the aqueous cleavage of the Si-Si bond of SiF3-Si(GeH3)3 (a cluster model of SiGe) by water (3 further explicit waters, in pure water, associative path) was studied in ωB97M-V/SMD//B3LYP-D4 (remark: this method missed its lab check), where its electronic energy of the reactant complex relative to the separated reactants equals -29.2 kJ/mol, its electronic energy of the first transition state relative to the separated reactants (Si-O forms and H transfer) equals 4.9 kJ/mol, its electronic energy of the first intermediate relative to the separated reactants (adduct) equals -42.9 kJ/mol, its electronic energy of the second transition state relative to the separated reactants (Si-Si breaks) equals 25.1 kJ/mol, its electronic energy of the second intermediate relative to the separated reactants (with the bond broken and a new group on the center) equals 17.0 kJ/mol and its electronic energy of the third transition state relative to the separated reactants (2 H transfers) equals 18.0 kJ/mol.